Task: estimate the DFT (LDA) result for SrPb2Te2Se [Immm] (remark: doubtful: it includes the strain energy of another functional's geometry).
Answer: energy of mixing from SrPb2Te3 and SrPb2Se3 in the Immm structure 13.02 meV/atom